Simulation summary

We ran r²SCAN on Co₃Be₄B₂ [P6̄2m] and found that its bulk modulus is 214 GPa.
When Ru₂Se₃S [R3̄] is calculated with r2SCAN+rVV10, the bulk modulus is 161 GPa.
When Lu₃C₂ [P3̄m1] is calculated with r2SCAN+D4, the bulk modulus is 75 GPa.
When Ba₁₆ScGa₇Nb₈O₄₈ [Fm3̄m] is calculated with r²SCAN, the bulk modulus is 168 GPa.
We ran r²SCAN on Rh4ZnAl3 [Im-3m] and found that its bulk modulus is 213 GPa.
When Ti₂NbWC₄ [I4̄m2] is calculated with r²SCAN, the bulk modulus is 311 GPa.
When Cd2ZnI6 [Ccce] is calculated with r²SCAN, the bulk modulus is 9 GPa.
When ZnInNS [P3m1] is calculated with r2SCAN+rVV10, the bulk modulus is 107 GPa.
When Ti₂InN MAX phase is calculated with GGA-PBEsol, the bulk modulus is 151 GPa.
We ran r2SCAN+rVV10 on CsAlBi4 [Pnma] and found that its bulk modulus is 23 GPa.
We ran r²SCAN on FeNiSb6 [Pn-3] and found that its bulk modulus is 89 GPa.
We ran r²SCAN on Ba₂Sn [Fm3̄m] and found that its bulk modulus is 21 GPa.
When Sc₂SbSe [R3̄m] is calculated with r²SCAN, the bulk modulus is 76 GPa.
When RbNbO₃ [R3m] (spin polarization neglected) is calculated with r2SCAN+rVV10, the bulk modulus is 108 GPa.
When ZnAl₃ON₃ [P3m1] is calculated with r²SCAN, the bulk modulus is 196 GPa.
We ran r2SCAN+rVV10 on HgAsP [R3m] and found that its bulk modulus is 30 GPa.
When NiMo(BO₃)₂ [R3̄] is calculated with r2SCAN+U, the bulk modulus is 183 GPa.
When Fe₄GeSi₃ [Im3̄m] is calculated with GGA-PBEsol, the bulk modulus is 241 GPa.
We ran r2SCAN+U on BiCuO2 [C2/c] and found that its bulk modulus is 31 GPa.
We ran r2SCAN+rVV10 on LiBi₃S₅ [P1̄] and found that its bulk modulus is 36 GPa.
We ran r2SCAN+rVV10 on TaAu2 [Cmcm] and found that its bulk modulus is 210 GPa.
We ran r²SCAN on LiZrNiIn [F4̄3m] and found that its bulk modulus is 112 GPa.
When LiGa₃SnP₄ [P3m1] is calculated with r2SCAN+rVV10, the bulk modulus is 54 GPa.
When Ti₂NbCN₂ [P6₃mc] is calculated with r²SCAN, the bulk modulus is 298 GPa.